| formula | symmetry | case | functional | remark | result |
|---|---|---|---|---|---|
| amorphous indium gallium oxide with an atomic In:Ga ratio of 1:5 | - | In atom (neighbours O at 2.05, 2.10, 2.11, 2.16, 2.25 and 2.36 Å; nearest metal Ga at 3.00 Å), defect-free, quenched sample 1 | LAK ΔSCF on r²SCAN geometries | not checked against measurements; a learned potential made the glass | core-level In 3d binding-energy shift (relative to its element's mean in the defect-free film) -0.40 eV |
| bare Al(111) | - | N atom (bonded to 3 Al of the surface) of adsorbed atomic N, coverage 0.91 per nm² | RPBE ΔSCF on r²SCAN+rVV10 geometries | not checked against measurements | core-level N 1s binding-energy shift (relative to N bonded to 3 H in gaseous NH3, after adding the adsorbate-free surface's work function) -5.95 eV |
| di-sec-butylamine adsorbed on bare Cu(111) | - | coverage 0.67 per nm², intact | vdW-DF2 | the same calculation in r2SCAN+rVV10 missed its lab check | adsorption energy (negative if bound) -0.73 eV |
| N-decorated O vacancy near the interface of amorphous SiO2 on amorphous InGaZnO4 | - | 6.4 Å into the amorphous InGaZnO4 from interface 1 | DFT-HSE06 | one site in one model | net spin moment (charge state +1) 0.00 μB; length of the N atom's shortest bond, to O (charge state +1) 1.494 Å; intrinsic atomic orbital (IAO) charge of the N atom (charge state +1) -0.73 e |
| a Ga vacancy near the interface of Al2O3 on GaN(0001) | - | 0.8 Å into the GaN from interface 1, the Ga face, (0001), of GaN against Al2O3, at a site bonded to 3 N + 1 O | HISS | one site in one model; a metastable level in HSE06; the defect moves or rebonds away from this site; includes a wider rearrangement of the stack; not converged with the cell's size; a broken-symmetry spin state; the same calculation in HSE06 missed its lab check | transition level above valence band of GaN (+1/0) 2.08 eV |
| Zr | P6_3/mmc | N trapped at a vacancy, N next to 5 Zr | DFT-r2SCAN | - | vibrational energy ħω of N in the fixed host (lowest of three modes) 48 meV; vibrational energy ħω of N in the fixed host (middle of three modes) 58 meV; vibrational energy ħω of N in the fixed host (highest of three modes) 59 meV |
| the gas-phase ligand exchange SiCl(CH3)3 + BH3 → SiHCl(CH3)2 + BH2CH3 | - | - | transition-state theory with Eckart tunneling on PBE0-D3(BJ)//ωB97X-D3(BJ) | not checked against measurements | log10 of the rate constant in cm³ molecule⁻¹ s⁻¹ (100 °C, high-pressure limit) -18.5; log10 of the rate constant in cm³ molecule⁻¹ s⁻¹ (200 °C, high-pressure limit) -17.6; log10 of the rate constant in cm³ molecule⁻¹ s⁻¹ (300 °C, high-pressure limit) -16.9; log10 of the rate constant in cm³ molecule⁻¹ s⁻¹ (400 °C, high-pressure limit) -16.4 |
| free pair of neutral palladium and bismuth atoms | - | lowest electronic state found, relative to the separate atoms | scalar-relativistic CCSD(T) | not checked against measurements; lacks spin-orbit coupling, which matters here | interaction energy (2 Å apart) 1.448 eV; interaction energy (2.2 Å apart) -0.618 eV; interaction energy (2.4 Å apart) -1.380 eV |
| Cl-terminated Si0.5Ge0.5(100)-(2×1) surface with one Cl per dimer atom | - | etch step (*Ge)(*GeCl)(*Si)SiCl + HCl(g) → (*GeCl)(*Si)SiCl2 + *GeH (HCl breaking the Si-Ge back bond), 1.22 nm² cell | rev-vdW-DF2//r²SCAN+rVV10 | not checked against measurements; one random arrangement of the alloy | adsorption energy before reaction (negative if bound) -0.15 eV; reaction energy (from the separated reactants to the product) 0.27 eV |
| Ga2O3 with an amorphous structure | - | Ga atom (neighbours O at 1.80, 1.81, 1.85 and 1.85 Å; nearest metal Ga at 3.02 Å; 4.53 Å from the defect) at an O vacancy (charge +1; the missing O was bonded to 3 Ga; nearest metals Ga at 1.7 Å, Ga at 1.9 Å, Ga at 2.4 Å, Ga at 3.3 Å and Ga at 3.6 Å) | HSE06 on r²SCAN geometries | not checked against measurements; a learned potential made the glass; this method's Ga and In couplings were 30 to 70% too small in two measured radicals; the isotropic part lacks core polarization; this form is never the stable one in HSE06 | isotropic ⁶⁹Ga hyperfine coupling 66.9 MHz; principal ⁶⁹Ga hyperfine value (smallest in size) 63.7 MHz; principal ⁶⁹Ga hyperfine value (middle in size) 64.0 MHz; principal ⁶⁹Ga hyperfine value (largest in size) 73.0 MHz |
| RuAl | Pm-3m | free-standing 0.78 nm thick (111) film, 9 atomic layers, both faces Al-terminated, with 6.5 O atoms/nm² adsorbed in an ordered layer on the top face | RPBE on rescaled r²SCAN geometries | this method missed its lab check on elements' work functions | work function (mean of the top and bottom faces) 5.03 eV |
| amorphous InGaZnO4 with a low mass density of 5.53 g cm⁻³ | - | Zn atom (bonded to 4 O; to 5 O without the defect; 3.63 Å from the defect) at interstitial H (charge -1; as H on metal; nearest metals In at 1.7 Å, Ga at 2.9 Å, In at 2.9 Å, Ga at 3.4 Å and Ga at 3.5 Å) | DFT-r2SCAN | not checked against measurements; a learned potential made the glass; usually not the lowest form at this charge; includes a lasting rearrangement of the glass; without the cell's charged background, about 0.2 eV higher per unit of positive charge; with the core hole its sign may differ | initial-state Zn 1s binding-energy shift (relative to its element's mean in the defect-free film) 0.08 eV; initial-state Zn 1s binding-energy shift (relative to the same atom without the defect) 0.35 eV |
| α-quartz SiO2 | P3_221 | phosphorus incorporated on the silicon sublattice, charge 0, spin 1/2, about C2 symmetry, nucleus: Si with 4 O at 1.61 to 1.62 Å, 3.02 Å from the atom with the most spin, mean of 2 alike | DD-PBE0 on HSE06 geometries | this charge is never the stable one | net spin on the atom (in its Voronoi cell) 0.003 electrons |
| a-In–Ga–Zn–O with cation ratio In:Ga:Zn = 1:3:6 | - | Zn atom (bonded to 4 O; 3.94 Å from the defect) at interstitial H (charge +1; as a hydroxyl; nearest metals Zn at 2.4 Å, Zn at 2.5 Å, Zn at 2.5 Å, Zn at 2.6 Å and Ga at 2.8 Å) | HSE06 on r²SCAN geometries | such values missed their lab check; a learned potential made the glass | quadrupole coupling C_Q of ⁶⁷Zn 15.2 MHz |
| the reaction N(CH3)2* → CH3NCH2* + H* on Sc/Si-terminated ScSi(010) (axes c < a < b) | - | - | rev-vdW-DF2 | not checked against measurements; the program warned about an electronic state | reaction energy (each species adsorbed separately) 0.26 eV |
| V_O containing one H in amorphous In_2Ga_3Zn_1O_x | - | charge -1, with H bonded to Ga at 1.54 Å, and 2.48 Å from the nearest O | DFT-r2SCAN | a learned potential made the glass; this method's wavenumbers just missed their lab check | highest harmonic wavenumber of H 2010 cm-1; Bader charge of H -0.42 e |
| pseudomorphic GaP on Si(001) | - | model's 40 Ga atoms bonded to four P in the GaP in a stack | PBEsol on HSE06 geometries | atoms' shifts narrowly missed their lab check; one small model of the interface | mean initial-state Ga 2p binding-energy shift (relative to the mean line inside the GaP) 0.00 eV; lowest initial-state Ga 2p binding-energy shift (relative to the mean line inside the GaP) -0.03 eV; highest initial-state Ga 2p binding-energy shift (relative to the mean line inside the GaP) 0.03 eV |
| 4H-SiC | P6_3mc | aluminum incorporated on the carbon sublattice, 4H polytype, hexagonal (h) C site, charge +1, 2 unpaired electrons | DFT-r2SCAN | - | distance from Al to Si (the nearest Si) 2.20 Å; stretching force constant between Al and Si (the nearest Si) 17.0 eV/Å²; distance from Al to Si (the 2nd to 4th nearest Si) 2.25 Å; stretching force constant between Al and Si (the 2nd to 4th nearest Si) 11.5 eV/Å² |
| T-phase (P42/nmc) ZrO2 (101) film with 5 layers of metal ions and vacuum on both sides | - | indexed on a 3.6 × 3.6 × 5.2 Å cell, at +1.5% biaxial strain, bare | one-shot HSE06 on r²SCAN+rVV10 orbitals and geometries | this method missed its lab check; it may have no barrier to the lower form; only metastable; the k-mesh can miss a band edge | ionisation energy (from the bulk band edge, mean of both faces) 8.18 eV |
| bond scission in CH3C* to give CH3* and C* on the C49-TiSi2(021) slab terminated by Si atoms (bulk cell with a < c < b) | - | - | rev-vdW-DF2 | - | C-C distance in the transition state (breaking bond) 2.10 Å; magnitude of the transition state's imaginary frequency (rigid slab) 486 cm-1; net Bader charge on the adsorbate in the transition state -2.16 e; zero-point correction to the forward barrier -0.08 eV |
| H2O2 adsorbate on a hydroxylated TiO2(001) anatase surface with a terminal OH coverage of 4.7 per nm² | - | coverage 0.78 per nm², intact | r²SCAN+rVV10 | not checked against measurements; the real surface's reconstruction is left out | adsorption energy (negative if bound) -0.77 eV |
| β-Si3N4(0001) with surface densities of 6.0 nm⁻² for NH2 and 6.0 nm⁻² for NH | - | band of the N-H stretch of weakly hydrogen-bonded NH bonded to two Si (3 modes per cell) at the reacting site before the step N-H* + Hf(OMe)4 → N-Hf(OMe)3* + MeOH, 1.5 nm² cell | r²SCAN+rVV10 | - | mean length of the stretching bonds 1.021 Å; Cartesian force constant between the bond's two atoms (along the bond) 38.1 eV/Å²; hydrogen-bond length from H to N 2.24 Å |
| an isolated pair of neutral Fe and Kr atoms | - | lowest electronic state found, spin-unrestricted | scalar-relativistic r²SCAN | - | expectation value of S² (0.6 Å apart) 0.00; expectation value of S² (0.7 Å apart) 0.00; expectation value of S² (0.8 Å apart) 0.00; expectation value of S² (0.9 Å apart) 0.00; expectation value of S² (1 Å apart) 2.01; expectation value of S² (1.1 Å apart) 2.01 |
| c-Si | - | arsenic-vacancy pair (As_Si–V_Si), charge 0, spin 1/2, about Cs symmetry, nucleus: Si with 3 Si at 2.36 to 2.49 Å, 3.66 Å from the atom with the most spin, mean of 2 alike | r²SCAN on HSE06 geometries | - | net spin on the atom (in its Voronoi cell) 0.023 electrons |
| gas-phase dissociative ionization e⁻ + InCl3(OMe2) → InCl3 + Me2O⁺ + 2 e⁻ | - | - | PBE0-D3(BJ)//ωB97X-D3(BJ) | not checked against measurements | thermochemical threshold energy at 0 K 10.55 eV |
| CO adsorbed at the hydroxylated (111) facet of bixbyite-structured In2O3 bearing 3.4 bridging OH groups per nm² | - | coverage 0.56 per nm², intact | r²SCAN+rVV10 | at best metastable, as a reacted form is lower in r2SCAN+rVV10; a bond of the surface opens | net Bader charge on the adsorbate 0.09 e; vacuum level shift on adsorption 0.13 eV |
| interstitial W in amorphous Ti35Al15N50 | - | relaxed from the largest voids, mean over sites | RPBE on r²SCAN geometries | the same calculation in r2SCAN missed its lab check; a learned potential made the glass; other atoms move most in some hops; single hops understate the barrier to diffusion | barrier of the easiest single hop 1.93 eV; solution energy at the easiest hop's saddle (against bulk W) 3.88 eV |
| ferroelectric t-BaTiO3(001) (P4mm) between (001)-oriented palladium plates with no voltage across them | - | 16 cation planes thick, ending in TiO2 below and BaO above, fcc Pd strained to fit the film, abrupt single-domain model, polarized toward the top interface | LDA on r²SCAN+rVV10 geometries | not checked against measurements | out-of-plane electric field in the film (negative if it opposes the polarization) 0.4 MV/cm |
| hybrid organosilica glass (SiCOH) with CH2 substituted for one in four bridging oxygens (simulation cell Si32C16O48H32) | - | reaction Si-O + HBr → Si-Br + H-O of one molecule with one Si-O bond, at one 1.6 Å bond picked as typical, with the attacked Si bonded to 4 O, and the leaving O to 2 Si at an angle of 158° to the bond, at the transition state | r²SCAN+rVV10 | the glass is a bond-switching model; the attacked bond doesn't fully break | imaginary wavenumber with the rest of the glass held still 513 cm-1; distance from the attacked Si to the leaving O 1.75 Å; distance from the attacked Si to the molecule's Br 3.25 Å; distance from the molecule's Br to the transferred H 2.78 Å; distance from the leaving O to the transferred H 0.99 Å |
| Ir | Fm-3m | free-standing 3.11 nm thick (111) film, 14 atomic layers, with 7.8 H atoms/nm² adsorbed in an ordered layer on the top face, 300 K, current along [1-21] | PBEsol + non-self-consistent spin-orbit coupling on rescaled r²SCAN geometries | not checked against measurements | ballistic conductance per width 57.6 G₀/nm; ballistic conductance per cross-sectional area 1.44 ×10¹⁵ S/m²; ratio to the bulk's ballistic conductance per area 0.750; ratio to the bulk's conductivity (at the same constant relaxation time) 0.593; ratio to the clean film's ballistic conductance (along the same crystal direction) 0.880 |
| LiRhIn2 | Fm-3m | - | r²SCAN+SOC + Boltzmann transport | the same calculation in r2SCAN missed its lab check | phonon-limited resistivity at 295 K 8.95 μΩ cm; phonon-limited resistivity at 373 K 11.5 μΩ cm; phonon-limited resistivity at 673 K 20.9 μΩ cm |
| gaseous Zr(OMe)4(NH3) | - | name: amminetetramethoxozirconium | binary-encounter-Bethe (BEB) theory on Hartree-Fock orbitals with an ωB97M-V threshold | not checked against measurements; Hartree-Fock's electronic state may differ from DFT's | electron-impact ionization rate coefficient (Maxwellian electrons, kT = 2 eV) 5.7e-16 m³/s; electron-impact ionization rate coefficient (Maxwellian electrons, kT = 3 eV) 4.5e-15 m³/s; electron-impact ionization rate coefficient (Maxwellian electrons, kT = 5 eV) 2.9e-14 m³/s; electron-impact ionization rate coefficient (Maxwellian electrons, kT = 10 eV) 1.6e-13 m³/s |